With rev-vdW-DF2, we obtain for Hf in place of one Si atom in the top plane of the Si-terminated MnP-type RhSi(011) surface (axes b < a < c) (remark: this method missed its lab check on pure metals) a substitutional formation energy E_form (Hf supplied by solid hafnium, Si removed to solid silicon) of 0.39 eV.
With r²SCAN+rVV10 on rescaled rev-vdW-DF2 geometries, we obtain for Rh(111) with one Rh atom 4.3 Å below the surface replaced by H (H sits at the side of the vacancy, whose formation is included) (remark: the same calculation in rev-vdW-DF2 missed its lab check on pure metals; the slab may have a lower magnetic state) a substitution energy (H taken from gaseous ½ H2, Rh returned to solid Rh) of 1.92 eV.
With BEEF-vdW on rescaled rev-vdW-DF2 geometries, we obtain for one magnesium atom incorporated on the aluminum sublattice in the outermost plane of the aluminum-terminated (110) face of Al3Ta (remark: the same calculation in rev-vdW-DF2 missed its lab check on pure metals) a substitutional formation energy E_form (Mg supplied by solid magnesium, Al removed to solid aluminum) of 0.29 eV and an energy of the impurity at this site relative to the same kind of site 5.3 Å deep (negative means more stable here) of -0.71 eV.
Calculations on the W_Mo defect 3.1 Å beneath the Si-terminated surface of tetragonal MoSi2(112) with BEEF-vdW on rescaled rev-vdW-DF2 geometries (remark: the same calculation in rev-vdW-DF2 missed its lab check on pure metals) yield a substitutional formation energy E_form (W supplied by solid tungsten, Mo removed to solid molybdenum) of 0.48 eV and an energy of the impurity at this site relative to the same kind of site 5.0 Å deep (negative means more stable here) of 0.01 eV.
Calculations on substitutional P on the Ti site 1.3 Å below the Si-terminated C49-TiSi2(021) surface (axes a < c < b, P relaxes off the site) with rev-vdW-DF2 (remark: this method missed its lab check on pure metals; the real surface would probably be partly covered by its own adatoms; metastable, as the impurity lies lower away from the site) yield a substitutional impurity formation energy (μ_P set by gaseous PH3 minus 3/2 H2, μ_Ti by bulk solid Ti) of 2.12 eV.
Calculations on the P_Co defect 3.8 Å beneath the Si-terminated (111) surface of CoSi2 with rev-vdW-DF2 (remark: this method missed its lab check on pure metals; the thin clean slab is slightly more stable with its upper planes slid) yield a formation energy of substitutional P on the Co site relative to PH3(g) − 3/2 H2(g) and ferromagnetic Co(s) of 1.27 eV.
With r²SCAN+rVV10 on rescaled rev-vdW-DF2 geometries, we obtain for I in place of one Ru atom in the top plane of the stepped Ru(10-15) surface (I relaxes off the site) (remark: the same calculation in rev-vdW-DF2 missed its lab check on pure metals) a ΔE for host + HI(g) → host with I replacing one Ru + ½ H2(g) + Ru(s) of -2.21 eV and an energy of the impurity at this site relative to the same kind of site 3.9 Å deep (negative means more stable here) of -6.02 eV.
Calculations on Sn at an Ta site in a-Ru37Ta37N26 (mean over sites) with r2SCAN (remark: not checked against measurements; a learned potential made the glass; only 2 sites gave a value) yield a formation energy of the substitutional atom, bulk Sn and Ta references of 2.65 eV.
With rev-vdW-DF2, we obtain for In in place of one Si atom in the top plane of the Si-terminated Mo3Si(110) surface (remark: this method missed its lab check on pure metals) a substitutional impurity formation energy (μ_In set by gaseous InH3 minus 3/2 H2, μ_Si by bulk solid Si) of -1.38 eV and an energy of the impurity at this site relative to the same kind of site 3.2 Å deep (negative means more stable here) of -1.30 eV.
With rev-vdW-DF2, we obtain for the Ti_Ir defect 3.5 Å beneath the Si-terminated (011) surface of IrSi (axes b < a < c) (remark: this method missed its lab check on pure metals) a substitutional formation energy E_form (Ti supplied by solid titanium, Ir removed to solid iridium) of -0.16 eV.
With RPBE on rescaled rev-vdW-DF2 geometries, we obtain for substitutional Mo on one Si site 0.4 Å below the Si-terminated NbSi2(10-12) surface (remark: the same calculation in rev-vdW-DF2 missed its lab check on pure metals) a substitutional formation energy E_form (Mo supplied by solid molybdenum, Si removed to solid silicon) of 2.07 eV and an energy of the impurity at this site relative to the same kind of site 4.1 Å deep (negative means more stable here) of -0.08 eV.
Calculations on Mo in place of one Ru atom 1.3 Å below the Al-terminated RuAl(100) surface with RPBE on rescaled rev-vdW-DF2 geometries (remark: the same calculation in rev-vdW-DF2 missed its lab check on pure metals) yield a substitutional formation energy E_form (Mo supplied by solid molybdenum, Ru removed to solid ruthenium) of 1.72 eV and an energy of the impurity at this site relative to the same kind of site 4.3 Å deep (negative means more stable here) of 0.67 eV.
Calculations on substitutional O on one Si site 3.1 Å below the Si-terminated PtSi(011) surface (axes b < a < c, O relaxes off the site) with rev-vdW-DF2 (remark: this method missed its lab check on pure metals; a whole plane shifted sideways, so it may depend on the slab's size) yield an E_sub (O from H2O(g) − H2(g), Si to Si(s)) of 2.61 eV and an energy of the impurity at this site relative to the same kind of site 5.1 Å deep (negative means more stable here) of -0.31 eV.
With BEEF-vdW on rescaled rev-vdW-DF2 geometries, we obtain for C substituting for one Al atom in the top layer of Al/Rh-terminated RhAl(110) (C relaxes off the site) (remark: the same calculation in rev-vdW-DF2 missed its lab check on pure metals) a ΔE for host + CH4(g) → host with C in place of one Al + 2 H2(g) + Al(s) of 5.35 eV and an energy of the impurity at this site relative to the same kind of site 4.3 Å deep (negative means more stable here) of -1.11 eV.
Calculations on a substitutional W atom in the top layer of Cu(111) with rev-vdW-DF2 (remark: this method missed its lab check on pure metals) yield a substitutional formation energy E_form (W supplied by solid tungsten, Cu removed to solid copper) of 2.75 eV and an energy of the impurity at this site relative to the same kind of site 4.1 Å deep (negative means more stable here) of 0.59 eV.
With RPBE on rescaled rev-vdW-DF2 geometries, we obtain for one hydrogen atom incorporated on the silicon sublattice in the outermost plane of the silicon-terminated (111) face of NiSi2 (H sits at the side of the vacancy, whose formation is included) (remark: the same calculation in rev-vdW-DF2 missed its lab check on pure metals; metastable, as the impurity lies lower away from the site) a substitution energy (H taken from gaseous ½ H2, Si returned to solid Si) of 0.93 eV and an energy of the impurity at this site relative to the same kind of site 4.6 Å deep (negative means more stable here) of -0.20 eV.
With r²SCAN+rVV10 on rescaled rev-vdW-DF2 geometries, we obtain for N substituting for one Cu atom at a depth of 3.5 Å in Al-terminated θ-CuAl2(001) (N relaxes off the site) (remark: the same calculation in rev-vdW-DF2 missed its lab check on pure metals; metastable, as the impurity lies lower away from the site) a substitutional impurity formation energy (μ_N set by gaseous NH3 minus 3/2 H2, μ_Cu by bulk solid Cu) of 1.25 eV.
Calculations on substitutional O on one Si site 5.6 Å below the Si-terminated ZrSi2(021) surface (axes c < a < b) with BEEF-vdW on rescaled rev-vdW-DF2 geometries (remark: the same calculation in rev-vdW-DF2 missed its lab check on pure metals) yield an E_sub (O from H2O(g) − H2(g), Si to Si(s)) of 1.38 eV.
Calculations on Al/Ir-terminated IrAl(110) with one Ir atom 4.4 Å below the surface replaced by Ge with rev-vdW-DF2 (remark: this method missed its lab check on pure metals) yield a substitutional formation energy E_form (Ge supplied by solid germanium, Ir removed to solid iridium) of 3.26 eV.
Calculations on one titanium atom incorporated on the nickel sublattice of NiSi at 5.0 Å below the Ni/Si-terminated (010) face (axes b < a < c) with r²SCAN+rVV10 on rescaled rev-vdW-DF2 geometries (remark: the same calculation in rev-vdW-DF2 missed its lab check on pure metals) yield an E_sub (Ti from Ti(s), Ni to FM Ni(s)) of 1.51 eV.
Calculations on substitutional Zn at a lattice site 4.6 Å below the stepped Ir(211) surface with RPBE on rescaled rev-vdW-DF2 geometries (remark: the same calculation in rev-vdW-DF2 missed its lab check on pure metals) yield a substitutional formation energy E_form (Zn supplied by solid zinc, Ir removed to solid iridium) of 0.10 eV.
With r²SCAN+rVV10 on rescaled rev-vdW-DF2 geometries, we obtain for F in place of one Si atom 0.5 Å below the Si-terminated tetragonal WSi2(112) surface (F relaxes off the site) (remark: the same calculation in rev-vdW-DF2 missed its lab check on pure metals; a whole plane shifted sideways, so it may depend on the slab's size; metastable, as the impurity lies lower away from the site) a ΔE for host + HF(g) → host with F replacing one Si + ½ H2(g) + Si(s) of -0.23 eV and an energy of the impurity at this site relative to the same kind of site 4.4 Å deep (negative means more stable here) of -3.72 eV.
Calculations on substitutional I on one Al site 5.7 Å below the Al-terminated NiAl(100) surface with BEEF-vdW on rescaled rev-vdW-DF2 geometries (remark: the same calculation in rev-vdW-DF2 missed its lab check on pure metals; the clean slab may be magnetic) yield a ΔE for host + HI(g) → host with I replacing one Al + ½ H2(g) + Al(s) of 4.81 eV.
Calculations on the CsCl-type RuSi(110) slab with one Al-for-Ru substitution 4.2 Å below its Ru/Si-terminated surface with BEEF-vdW on rescaled rev-vdW-DF2 geometries (remark: the same calculation in rev-vdW-DF2 missed its lab check on pure metals) yield a substitutional formation energy E_form (Al supplied by solid aluminum, Ru removed to solid ruthenium) of 2.35 eV.